2H-tungsten diselenide (P6₃/mmc), -2.4% [0001] uniaxial strain by MACE-MPA-0+D3(BJ) (machine-learned potential) -> energy relative to the unstrained cell 3.489 meV/atom, uniaxial stress, positive in tension -2.383 GPa
GaN₅Sc₂Y₂ (R3m), -1% biaxial strain parallel to (0001) by SevenNet-l3i5 (machine-learned potential) -> energy relative to the unstrained cell 2.999 meV/atom, mean in-plane stress, positive in tension -3.878 GPa
O3-NaO₂Sc, +2.4% [0001] uniaxial strain, lateral dimensions fixed by PET-MAD-S 1.6+D3(BJ) (machine-learned potential) -> energy relative to the unstrained cell 3.719 meV/atom, uniaxial stress, positive in tension 4.203 GPa
Al₆C₁₀Hf₃Zr₃ (P3m1), +4.5% biaxial strain parallel to (112̄0), zero out-of-plane strain by r2SCAN meta-GGA (remark: doubtful) -> energy relative to the unstrained cell 69.50 meV/atom
Ge₂Se₂SnTe (Imm2), [001]–[100] shear strain: +3% by rev-vdW-DF2 -> energy relative to the unstrained cell 2.555 meV/atom, shear stress 1.066 GPa
cubic barium zirconate, +1.5% biaxial strain parallel to (001) by AM05 -> energy relative to the unstrained cell 6.792 meV/atom, mean in-plane stress, positive in tension 4.931 GPa
ordered Sn₀.₃₇₅Ge₀.₆₂₅ (P3m1), +1% biaxial strain parallel to (0001) by DFT (PBE) -> energy relative to the unstrained cell 1.945 meV/atom, mean in-plane stress, positive in tension 1.077 GPa
tetragonal tungsten disilicide (I4/mmm), -2.4% biaxial strain parallel to (001), zero out-of-plane strain by MACE-MPA-0 (machine-learned potential) -> energy relative to the unstrained cell 38.18 meV/atom, mean in-plane stress, positive in tension -19.74 GPa
ordered Ga₁.₅Al₀.₅O₃ (Cm), +1.5% [001] uniaxial strain by DFT (PBE) -> energy relative to the unstrained cell 1.654 meV/atom, uniaxial stress, positive in tension 3.401 GPa
Ag₆InSn (P4/mmm), -4.5% biaxial strain parallel to (001), zero out-of-plane strain by MACE-MPA-0 (machine-learned potential) -> energy relative to the unstrained cell 41.79 meV/atom, mean in-plane stress, positive in tension -8.991 GPa
S₂SeSn₄Te (C2/m), +0.5% biaxial strain parallel to (100) by optB88-vdW -> energy relative to the unstrained cell 0.294 meV/atom, mean in-plane stress, positive in tension 0.356 GPa
IrCo2 (C2/c), -2.25% biaxial strain in the (001) plane by MACE-MPA-0 (machine-learned potential) -> energy relative to the unstrained cell 20.88 meV/atom, mean in-plane stress, positive in tension -12.97 GPa
alpha-calcium fluoride, +0.5% biaxial strain parallel to (111) by PET-MAD-S 1.6 (machine-learned potential) -> energy relative to the unstrained cell 0.237 meV/atom, mean in-plane stress, positive in tension 0.524 GPa
GeMg₂O₆Si (R3), -1% biaxial strain parallel to (0001) by SevenNet-0 (machine-learned potential) -> energy relative to the unstrained cell 2.766 meV/atom, mean in-plane stress, positive in tension -4.704 GPa
Al₃Fe (Pm3̄m), -3.6% biaxial strain parallel to (110), zero out-of-plane strain by MEAM (force field) -> energy relative to the unstrained cell 29.29 meV/atom, mean in-plane stress, positive in tension -9.758 GPa
wurtzite indium nitride, +1.6% biaxial strain parallel to (0001) by PET-OMat-S (machine-learned potential) -> energy relative to the unstrained cell 5.611 meV/atom, mean in-plane stress, positive in tension 3.523 GPa
ordered Mg₀.₅Zn₀.₅O (Cm), -1.5% biaxial strain parallel to (001) by rigid-ion Morse (force field) -> energy relative to the unstrained cell 2.602 meV/atom, mean in-plane stress, positive in tension -2.371 GPa
HfN₅Ti₂Zr₂ (R3m), +0.8% biaxial strain parallel to (0001) by PET-OMAD-S (machine-learned potential) -> energy relative to the unstrained cell 1.676 meV/atom, mean in-plane stress, positive in tension 3.111 GPa
Na₂Si₂O₅ (sodium disilicate) (P4/mmm), -0.5% biaxial strain parallel to (100) by DFT (PBEsol) -> energy relative to the unstrained cell -0.075 meV/atom, mean in-plane stress, positive in tension 0.117 GPa
K2NiF4-type dicalcium silicate, +1% biaxial strain parallel to (110) by rigid-ion Morse (force field) -> energy relative to the unstrained cell 2.700 meV/atom, mean in-plane stress, positive in tension 3.853 GPa
CdZn3S4 (P3m1), +2.4% uniaxial strain along [1-100], other dimensions held by Stillinger-Weber (force field) -> energy relative to the unstrained cell 5.064 meV/atom, uniaxial stress, positive in tension 3.259 GPa
Cd₃S₂Se (P3m1), -3% biaxial strain parallel to (0001), zero out-of-plane strain by Stillinger-Weber (force field) -> energy relative to the unstrained cell 21.95 meV/atom, mean in-plane stress, positive in tension -4.778 GPa
AlInPSb (R3m), +2% [112̄0] uniaxial strain, lateral dimensions fixed by MACE-MPA-0+D3(BJ) (machine-learned potential) -> energy relative to the unstrained cell 3.513 meV/atom, uniaxial stress, positive in tension 2.043 GPa
L10 NiFe (P4/mmm), +2.4% biaxial strain in the (001) plane by MEAM (force field) -> energy relative to the unstrained cell 12.72 meV/atom, mean in-plane stress, positive in tension 6.739 GPa
AgCuNa₂O₄ (Amm2), +1% biaxial strain parallel to (100) by DFT (PBE) -> energy relative to the unstrained cell 0.546 meV/atom, mean in-plane stress, positive in tension 0.836 GPa
AlBN₂ (P3m1), -2.4% biaxial strain parallel to (0001) by WC -> energy relative to the unstrained cell 17.60 meV/atom, mean in-plane stress, positive in tension -14.79 GPa
ordered Sc₀.₈In₀.₂N (C2/m), -0.8% biaxial strain parallel to (001) by DFT (PBE) -> energy relative to the unstrained cell 2.052 meV/atom, mean in-plane stress, positive in tension -3.321 GPa
BaCaO₆Ti₂ (P4mm), -2% biaxial strain parallel to (001) by rigid-ion Morse (force field) (remark: doubtful: it relaxed to a cell whose proportions differ from the given one's by over 8%) -> energy relative to the unstrained cell 8.114 meV/atom, mean in-plane stress, positive in tension -5.541 GPa
ordered HfSe₁.₇₅Te₀.₂₅ (Pm), +1% biaxial strain parallel to (001) by PBE+D3(BJ) -> energy relative to the unstrained cell 1.870 meV/atom, mean in-plane stress, positive in tension 1.206 GPa
CaO₃Sr₂ (P3̄m1), -1.2% biaxial strain parallel to (0001) by revPBE+D3 -> energy relative to the unstrained cell 2.781 meV/atom, mean in-plane stress, positive in tension -2.345 GPa
3C-SiC (F-43m), -0.5% biaxial strain in the (001) plane by SCAN -> energy relative to the unstrained cell 0.900 meV/atom, mean in-plane stress, positive in tension -2.310 GPa
MoSeTe (P6̄m2), +2% biaxial strain parallel to (0001) by DFT-LDA -> energy relative to the unstrained cell 10.52 meV/atom, mean in-plane stress, positive in tension 3.683 GPa